First-principles data

Crystal & Symmetry & Case & Theory & Remark & Result \\
\hline
NbTaCN & P3m1, trigonal & neutral vacancy on the tantalum sublattice (next to 3 C and 3 N), 48-atom cell, from the pure elements & rev-vdW-DF2 & doubtful: it includes the strain energy of another functional's geometry & formation enthalpy 3.9 eV \\
HgZn2SeTe2 & Pm & - & HSE06 & - & calculated widest gap in the density of states around EF 0.942 eV; calculated E_LUMO − E_HOMO 0.942 eV \\
CaTiO3 & R-3 & (10-11) surface, 4.4 Å film & r2SCAN & - & VBM depth below vacuum 5.2 eV \\
CuNi4Se8 & F-43m, cubic & (001) facet, 9.9 Å film & PBEsol & - & mean density of states in a window of roughly ±0.2 eV centred on EF 0.557 states/eV per atom \\
Ir5Mo4Mg & P4/mmm, tetragonal & (110) facet, 7.8 Å film & SOGGA & doubtful & mean density of states in a window of roughly ±0.2 eV centred on EF 0.908 states/eV per atom \\
A15 Nb3Al & Pm-3n & Sb substituting for Al, 1 in 8 & r2SCAN+SOC & - & substitution energy E_sub -0.3 eV \\
Sn2HgMgP4 & I-4, tetragonal & lead replacing tin (site 2 of 2), 1 in 8 & HSE06 & - & calculated widest gap in the density of states around EF 1.129 eV; calculated E_LUMO − E_HOMO 1.129 eV \\
VNbTa2N4 & P-6m2, hexagonal & boron replacing nitrogen (next to 3 Ta and 3 V), 1 in 16 & PBEsol & - & substitution energy E_sub 3.0 eV \\
Au2Pt3 & - & (0001)-oriented film, about 12 Å thick ({111} on the underlying cubic axes), with Cu for the outermost Pt & LDA & - & work function Φ 5.0 eV \\
orthorhombic BeSiN2 & Pna2_1, orthorhombic & selenium replacing beryllium, 1 in 8 & HSE06 & - & calculated widest gap in the density of states around EF 2.814 eV; calculated E_LUMO − E_HOMO 2.814 eV \\
CsC2O2 & C2/m, monoclinic & - & HSEsol & - & calculated widest gap in the density of states around EF 4.190 eV; calculated E_LUMO − E_HOMO 4.190 eV \\
Pt3PdTe8 & R-3, rhombohedral & - & HSE06 & - & calculated electronic band gap 0.0 eV \\
tetragonal AlPt3 & P4/mbm, tetragonal & lutetium replacing platinum (site 2 of 3), 1 in 24 & r2SCAN+D3(BJ) & - & substitution energy E_sub -1.9 eV \\
HfS2 & - & Cl substituting for S in a sheet, 1 in 24 & PBEsol & doubtful & work function Φ 5.1 eV \\
Na2TaNbO6 & R3 & - & MACE-MPA-0 (machine-learned potential) & - & G_VRH 57.57 GPa; aggregate Young's modulus Y (VRH) 147.2 GPa; Γ-point frequency of the computational cell's topmost phonon branch 905.9 cm⁻¹; Poisson's ratio νH in the Hill approximation 0.278; longitudinal wave speed cL in a polycrystal 5.802 km s⁻¹; shear sound speed (polycrystalline) 3.216 km s⁻¹ \\
ZnCu2IrSc4 & R-3m, rhombohedral & - & LDA & - & mean density of states in a window of roughly ±0.4 eV centred on EF 0.712 states/eV per atom \\
ZnCu2AgSc4 & R-3m, rhombohedral & neutral vacancy on the silver sublattice, 32-atom cell & r2SCAN & - & mean density of states in a window of roughly ±0.4 eV centred on EF 0.781 states/eV per atom \\
ScPd2AgGa2 & P-3m1 & (10-10) surface, 7.6 Å film & HISS & - & calculated electronic band gap 0.0 eV \\
Co4IrTa & F-43m, cubic & neutral vacancy on the tantalum sublattice, 24-atom cell, from the pure elements & PBEsol & - & formation enthalpy 4.8 eV \\
SnMgSi2O6 & - & neutral vacancy on the oxygen sublattice (next to 1 Mg and 2 Si) in a sheet, 30-atom cell & SCAN+rVV10 & doubtful & VBM depth below vacuum 3.3 eV \\
In4AsSb3 & Pm, monoclinic & neutral vacancy on the arsenic sublattice, 32-atom cell, from the pure elements & BEEF-vdW & doubtful: it includes the strain energy of another functional's geometry & formation enthalpy 1.7 eV \\
ZrPdCoSi2 & F222, orthorhombic & - & AM05 & - & mean density of states in a window of roughly ±0.4 eV centred on EF 0.638 states/eV per atom \\
ZrScMg & P4/nmm, tetragonal & neutral interstitial oxygen, 24-atom cell, from the pure elements & HSE06 & doubtful: it includes the strain energy of another functional's geometry & formation enthalpy -5.7 eV \\
PtNbGe & P-6m2, hexagonal & - & r2SCAN & - & unit-cell edge length a 4.331 Å; unit cell dimension c 2.949 Å; mass density 12.50 g/cc; mean nearest-neighbour distance 2.635 Å; shortest nearest-neighbor distance 2.501 Å \\